First-principles data

crystal  system  functional  remark  result
Si(100)-(2×1), with one OH and one H on each dimer, and every OH on the same side of the row  band of the O-H stretch of OH bonded to Hf and Si (one mode per cell) at the reacting site after the step O-H* + HfCl4 → O-HfCl3* + HCl, 1.2 nm² cell  r2SCAN+rVV10  not checked against measurements; this method's intensities are noisy on Si and Ge, and weak ones by twofold or more; the product may have lower forms  infrared intensity (per cell, field normal to the surface) 28 km/mol
amorphous SiO₂ surface with 4.1 OH groups per nm²  band of the C-C stretch of CH3 bonded to C (mixed with the wag of CH2 bonded to C and Si; one mode per cell) at the reacting site after the step O-H* + Si(nPr)Cl3 → O-Si(nPr)Cl2* + HCl, computational cell 1.5 nm² in area  DFT-PBEsol  not checked against measurements; one small patch, and a learned potential made the glass; the product may have lower forms; rough, from few k-points  infrared intensity (per cell, summed over both in-plane directions) 8.8 km/mol